## Ru-Al compound Ru2Al3 [I4/mmm, no. 139], B hopping between interstitial positions, in the slowest direction, along [001]
PBEsol + harmonic transition-state theory on rescaled r2SCAN geometries and vibrations results
remark: not checked against measurements
log₁₀[D(100 °C)/(m² s⁻¹)]: -34.7
log₁₀[D(400 °C)/(m² s⁻¹)]: -21.6
log₁₀[D(800 °C)/(m² s⁻¹)]: -15.6
diffusion activation energy Q (from the slope of the Arrhenius plot at 400 °C): 2.16 eV
log10 D0 (D0 in m²/s, T = 400 °C): -5.5

## tantalum nitride Ta2N [P-31m, no. 162], S hopping between interstitial positions, at rest S takes a site of N and pushes that atom out, in the slowest direction, along [001]
PBEsol + harmonic transition-state theory on rescaled r2SCAN geometries and vibrations results
remark: not checked against measurements; the lowest interstitial has a host atom off its site, which may take a high barrier to reach; in the undisturbed crystal it would dissolve less, bind to vacancies more strongly and perhaps move faster; one saddle of the network is mostly a move of host atoms, with an assumed prefactor; most of the impurity would be trapped at vacancies, so a measured diffusivity would be lower; reaching this path from the most stable site may cost more
log₁₀[D(100 °C)/(m² s⁻¹)]: -49.7
log₁₀[D(400 °C)/(m² s⁻¹)]: -30.3
log₁₀[D(800 °C)/(m² s⁻¹)]: -21.4
diffusion activation energy Q (from the slope of the Arrhenius plot at 400 °C): 3.21 eV
log10 D0 (D0 in m²/s, T = 400 °C): -6.3

## TaSi2 [P6222], P migration by the interstitial mechanism, on the way P takes a site of Si and pushes that atom out, in the fastest direction, along [001]
r2SCAN + harmonic transition-state theory results
remark: not checked against measurements; one saddle of the network is mostly a move of host atoms, with an assumed prefactor; most of the impurity would be trapped at vacancies, so a measured diffusivity would be lower
log₁₀[D(100 °C)/(m² s⁻¹)]: -17.1
log₁₀[D(400 °C)/(m² s⁻¹)]: -12.4
log₁₀[D(800 °C)/(m² s⁻¹)]: -10.2
diffusion activation energy Q (from the slope of the Arrhenius plot at 400 °C): 0.79 eV
log10 D0 (D0 in m²/s, T = 400 °C): -6.4

## one carbon atom introduced into the amorphous Ru37Ta37N26 structure, mean over cells, no tunneling
RPBE + harmonic transition-state theory on rescaled r2SCAN geometries and vibrations results
remark: not checked against measurements; an unconverged hop may be higher; a cell of the glass isn't fully settled; the settled glass's own saddles weren't calculated, which makes the barrier unsure; for H in metallic glasses such barriers are mostly above the measured ones; a learned potential made the glass; may be off by several orders of magnitude
common logarithm of the diffusion coefficient D (m² s⁻¹) at 25 °C: -38.8
common logarithm of the diffusion coefficient D (m² s⁻¹) at 100 °C: -32.3
common logarithm of the diffusion coefficient D (m² s⁻¹) at 400 °C: -20.7

## Hf [P63/mmc], C migration by the interstitial mechanism, in the fastest direction, nearly isotropic
PBEsol + harmonic transition-state theory on rescaled r2SCAN geometries and vibrations results
remark: the same calculation in r2SCAN missed its lab check on diffusivities
log₁₀[D(100 °C)/(m² s⁻¹)]: -41.8
log₁₀[D(400 °C)/(m² s⁻¹)]: -25.7
log₁₀[D(800 °C)/(m² s⁻¹)]: -18.2
diffusion activation energy Q (from the slope of the Arrhenius plot at 400 °C): 2.68 eV
log10 D0 (D0 in m²/s, T = 400 °C): -5.6

## hafnium nitride HfN [Fm-3m, no. 225], I hopping between interstitial positions, at rest I takes a site of N and pushes that atom out
r2SCAN + harmonic transition-state theory results
remark: not checked against measurements; the lowest interstitial has a host atom off its site, which may take a high barrier to reach; the small cell strains the interstitial, raising its energy; the small cell strains the saddle, raising its energy; a lower path may have been missed; most of the impurity would be trapped at vacancies, so a measured diffusivity would be lower; reaching this path from the most stable site may cost more
log₁₀[D(100 °C)/(m² s⁻¹)]: -55.0
log₁₀[D(400 °C)/(m² s⁻¹)]: -33.6
log₁₀[D(800 °C)/(m² s⁻¹)]: -23.7
diffusion activation energy Q (from the slope of the Arrhenius plot at 400 °C): 3.55 eV
log10 D0 (D0 in m²/s, T = 400 °C): -7.1

## one nitrogen atom introduced into the amorphous TaC structure, mean over cells, no tunneling
r2SCAN + harmonic transition-state theory results
remark: not checked against measurements; the glass itself settled at a site, which makes this unsure; a cell of the glass isn't fully settled; the settled glass's own saddles weren't calculated, which makes the barrier unsure; a most stable site has a host atom moved to another place, and a lower one may have been missed; the chain of hops may not join up in DFT; a site's energy may be too low, if the glass itself settled; an unconverged hop may be higher; for H in metallic glasses such barriers are mostly above the measured ones; a learned potential made the glass; may be off by several orders of magnitude
common logarithm of the diffusion coefficient D (m² s⁻¹) at 25 °C: -71.6
common logarithm of the diffusion coefficient D (m² s⁻¹) at 100 °C: -58.6
common logarithm of the diffusion coefficient D (m² s⁻¹) at 400 °C: -35.5

## Rh-Al compound RhAl [Pm-3m, no. 221], He hopping between interstitial positions
PBEsol + harmonic transition-state theory on rescaled r2SCAN geometries and vibrations results
remark: not checked against measurements; most of the impurity would be trapped at vacancies, so a measured diffusivity would be lower
log₁₀[D(100 °C)/(m² s⁻¹)]: -11.6
log₁₀[D(400 °C)/(m² s⁻¹)]: -9.2
log₁₀[D(800 °C)/(m² s⁻¹)]: -8.1
diffusion activation energy Q (from the slope of the Arrhenius plot at 400 °C): 0.41 eV
log10 D0 (D0 in m²/s, T = 400 °C): -6.1